Within transition-state theory on ωB97M-V//r²SCAN+rVV10, SiHCl3 adsorbed on a-SiO2 with an OH site density of 4.1 sites/nm² (1.45 nm² supercell, gas pressure 10 Pa) (remark: not checked against measurements; one patch of a glass that a learned potential made; the slab has a lower form) is found to have a log10 of the equilibrium fractional coverage by the intact molecule, ignoring reactions (250 °C) of -6.3.
MoCl5 adsorbed on a full inhibitor layer of hexafluoroacetylacetone (enol) (bound by Hhfac → C5HO2F6* + ½ H2; 2.8 per nm²) on TiN(100) (clean surface) (1.78 nm² supercell, gas pressure 10 Pa) was studied in transition-state theory on optB88-vdW//r²SCAN+rVV10 (remark: not checked against measurements; the adsorbed precursor is ionized, so this holds only at about one per cell; with estimated vibrations), where its log10 of the equilibrium fractional coverage by the intact molecule, ignoring reactions (400 °C) equals -7.7.